First-principles data

1. BaMn2Am2O7 in I4/mmm: r²SCAN+U electronic DOS at the Fermi energy 0.23 per eV per atom
2. LiSr₄Tl₃ in R3̄m, #166: r2SCAN meta-GGA electronic DOS at the Fermi energy 0.49 per eV per atom
3. LiCo₂Cl₆ in C2/c, #15: r²SCAN+U+rVV10 electronic DOS at the Fermi energy 0.40 per eV per atom
4. Ti₂RuS₄ in C2/m, #12: r2SCAN meta-GGA electronic DOS at the Fermi energy 0.54 per eV per atom